{"compound": "Ta3As", "space_group": "C2/c, No. 15", "method": "r²SCAN", "dNN(Ta–As) [angstrom]": 2.61}
{"compound": "TaTl3Se3S", "space_group": "R3m, No. 160", "method": "HSE", "theoretical Eg (direct) [eV]": 2.68, "bandgap calculated with spin–orbit coupling (SOC) [eV]": 2.26, "theoretical Eg^dir (with SOC) [eV]": 2.40}
{"compound": "NaBaLaCl6", "space_group": "P-31c", "method": "r2SCAN+rVV10", "electric field gradient Vzz at Na [×10²¹ V/m²]": -0.011, "Na quadrupolar asymmetry parameter ηQ": 0.00, "Na quadrupolar coupling magnitude [MHz]": 0.028, "highest ν_NQR(Na) [MHz]": 0.014, "electric field gradient Vzz at Ba [×10²¹ V/m²]": 1.12, "Ba quadrupolar asymmetry parameter ηQ": 0.00}
{"compound": "Zn4Tm8Ba5O21", "space_group": "I4/m, No. 87", "method": "r²SCAN", "electric field gradient Vzz at Zn [×10²¹ V/m²]": 4.03, "Zn quadrupolar asymmetry parameter ηQ": 0.29, "Zn quadrupolar coupling magnitude [MHz]": 11.9, "highest ν_NQR(Zn) [MHz]": 3.51}
{"compound": "ZrNiAl-type SnPdYb", "method": "r²SCAN", "ratio of absorption cross-section to particle volume for a small sphere suspended in water at wavelengths of 400 to 700 nm [μm²/μm³]": 19, "ratio of absorption cross-section to particle volume for a small sphere suspended in water at wavelengths of 700 to 1350 nm [μm²/μm³]": 6.1}
{"compound": "Ti3PdC", "space_group": "I4/mcm", "method": "r²SCAN", "real part of the dielectric constant at a wavelength of 633 nm": 5.5, "optical dielectric constant (imaginary part, 633 nm)": 16}
{"compound": "BaCa2Ag2In2", "space_group": "R-3m", "method": "r²SCAN", "interband imaginary permittivity ε″ at 0.5 eV": 33, "interband imaginary permittivity ε″ at 0.75 eV": 23, "interband imaginary permittivity ε″ at 1 eV": 19, "interband imaginary permittivity ε″ at 1.25 eV": 18, "interband imaginary permittivity ε″ at 1.5 eV": 19, "interband imaginary permittivity ε″ at 2 eV": 13}
{"compound": "AgRbSeO4", "space_group": "P63, No. 173", "method": "r²SCAN", "mean Rb Bader volume [Å^3]": 27.0, "mean Ag Bader volume [Å^3]": 22.9, "mean Se Bader volume [Å^3]": 8.6, "mean O Bader volume [Å^3]": 17.0}
{"compound": "Ca2Al(SO4)2ClF2·4H2O", "space_group": "I4/m, No. 87", "method": "r²SCAN", "mean atoms-in-molecules (AIM) charge on Ca [e]": 1.68, "mean atoms-in-molecules (AIM) charge on Al [e]": 2.63, "mean atoms-in-molecules (AIM) charge on H [e]": 0.66, "mean atoms-in-molecules (AIM) charge on S [e]": 4.09, "mean atoms-in-molecules (AIM) charge on Cl [e]": -0.79, "mean atoms-in-molecules (AIM) charge on O [e]": -1.41}
{"compound": "CaZn8", "space_group": "I4/mmm", "method": "r²SCAN", "occupation n_3d per Zn atom": 10, "mean energy of the filled zinc 3d states measured from the Fermi level [eV]": -7.60}
{"compound": "Zn5Ag7", "space_group": "C2/m, No. 12", "method": "r²SCAN", "atomic volume [A^3/atom]": 15.9}
{"compound": "Sn4Au3AgBa2", "space_group": "P-4m2, No. 115", "method": "r²SCAN", "spectral extent of optical hyperbolicity [eV]": 0.00, "⟨ε2^inter⟩ (800–2500 nm)": 25}
{"compound": "Bi3ScS6", "space_group": "P21/m", "method": "r2SCAN+rVV10", "electron band mass [m₀]": 0.59}
{"compound": "TlMgS2O8", "space_group": "R-3, No. 148", "method": "r2SCAN shifted to the HSE06 gap", "no(589 nm)": 0.48, "RI at 589 nm (along c)": 1.21}
{"compound": "ordered Hf2In0.5Al0.5", "space_group": "C2/m, No. 12", "method": "r²SCAN", "mean Hf Bader volume [Å^3]": 19.8, "mean In Bader volume [Å^3]": 24.6, "mean Al Bader volume [Å^3]": 21.1}
{"compound": "Cu8Mg", "space_group": "I4/mmm, No. 139", "method": "r²SCAN", "unscreened Drude ħω_p [eV]": 7.91, "smallest principal Drude plasma energy ħω_p [eV]": 7.67, "energy of the lowest-lying plasmon [eV]": 10.12, "plasmonic quality factor −ε1/ε2 at 633 nm": 2.5, "total solar absorptance of an opaque surface [%]": 18, "visible light transmittance of a 10 nm film [%]": 46}